Q: What does mBEEF give for cubic Rh3SmC [Pm-3m] (remark: doubtful: the cell isn't fully relaxed)?
A: The DOS within ~0.4 eV of E_F is 1.146 states/eV per atom, the spin polarization around the Fermi energy is 71.60 % and the largest atomic spin magnetic moment is 5.308 μ_B.

Q: What does DFT-PBEsol give for orthorhombic Au2PtPdCa4P4 [Imm2] (remark: doubtful)?
A: The DOS within ~0.4 eV of E_F is 0.287 states/eV per atom.